Crystal	Space group	System	Method	Result	experimental value
Cs₂TlCdGaSe₄	P2₁2₁2₁, No. 19	temperature: 300	r2SCAN	lattice thermal conductivity along the most conductive direction at room temperature (BTE, r2SCAN) 0.34 W/m·K; average LTC at room temperature excluding isotope scattering, from r2SCAN Boltzmann transport calculations 0.24 W/m·K; four-phonon contribution to the total scattering rate of heat-carrying phonons at room temperature (BTE, r2SCAN) 15.0 %; cutoff MFP giving half of the total lattice thermal conductivity at room temperature by the BTE with the r2SCAN meta-GGA 5.1 nm; lattice thermal conductivity along the a axis at room temperature from the Boltzmann transport equation with r2SCAN 0.19 W/m·K; BTE-calculated b-direction phonon thermal conductivity κph at room temperature in r2SCAN 0.34 W/m·K	-
MoO3	P31c	-	a learned potential, harmonic, on a structure that the potential relaxed and DFT didn't	frequency of the softest zone-centre optic mode with a machine-learning interatomic potential (negative when imaginary) 96 cm-1; highest Γ-point phonon frequency without LO-TO splitting (machine-learning potential) 990 cm-1; phonon ω_min over cell-doubling q (ML potential, < 0 if imaginary) 51 cm-1; MLIP minimum phonon frequency ω_min (negative if imaginary, otherwise 0) 0 cm-1; highest phonon frequency from a machine-learned interatomic potential 990 cm-1; mean phonon frequency ⟨ω⟩ (MLIP) 418 cm-1	MoO3 (Pnma): highest zone-centre phonon 996 cm⁻¹ (298 K, b_u Mo-O1 stretch, infrared spectroscopy)
RbKGa₂O₄	Pbca, No. 61	-	HSE06	calculated Eg 4.86 eV	-
CaHgO₂	C2/m, No. 12	-	r2SCAN+rVV10	highest AO figure of merit for longitudinal acoustic waves 10.53 10⁻¹⁵ s³/kg; maximum n⁷p²/(ρv) for Brillouin scattering 189.8 10⁻⁹ m² s/kg	-
SrBi3	C2/m	-	r2SCAN	mean atomic volume 35.5 Å3/atom	-
Ra₇Th(BO₃)₆	R3̄, No. 148	-	r2SCAN	net magnetic moment μ 0.00 μB per atom	-
MgGa₂WO₄Se₂	P3m1, No. 156	-	r2SCAN+rVV10	shear modulus of elasticity 38 GPa; elastic modulus (E) 97 GPa	-
(H₃O)₂TeCl₆	R3̄, No. 148	-	r2SCAN	ρ_calc 2.32 g/cm^3; decomposition energy (negative if stable) 10 meV/atom; cohesive energy 2.84 eV per atom	-
half-Heusler lithium zinc phosphide	-	temperature: 300	r2SCAN	lattice thermal conductivity along the most conductive direction at room temperature (BTE, r2SCAN) 9.09 W/m·K; average LTC at room temperature excluding isotope scattering, from r2SCAN Boltzmann transport calculations 9.30 W/m·K; four-phonon contribution to the total scattering rate of heat-carrying phonons at room temperature (BTE, r2SCAN) 7.0 %; cutoff MFP giving half of the total lattice thermal conductivity at room temperature by the BTE with the r2SCAN meta-GGA 133.3 nm; lattice thermal conductivity along the a axis at room temperature from the Boltzmann transport equation with r2SCAN 9.09 W/m·K; BTE-calculated b-direction phonon thermal conductivity κph at room temperature in r2SCAN 9.09 W/m·K	-
Sr₃MoO₆	P2₁/c, No. 14	-	r2SCAN	shear modulus of elasticity 53 GPa; elastic modulus (E) 135 GPa	-
Hf₂ReH	Immm, No. 71	-	rev-vdW-DF2	formation energy -0.10 eV per atom	-
Pb₃MoO₆	P1̄, No. 2	(001) surface	r2SCAN	γ_surf 0.26 J/m2	-
Ni₃PdPt₂O₉	P3̄, No. 147	-	r2SCAN+U	ρ_calc 8.61 g/cm^3; decomposition energy (negative if stable) 7 meV/atom	-
RbKZn₃Te₄	Ima2, No. 46	(100) surface	r2SCAN+rVV10	E_vac − E_VBM 2.95 eV	-
Sr2Pd9Sb3	C2/c	(11-2) surface	r2SCAN	γ_surf 1.01 J/m2	-
NdPaO₄	R3̄m, No. 166	-	r2SCANh	formation energy -4.01 eV per atom	-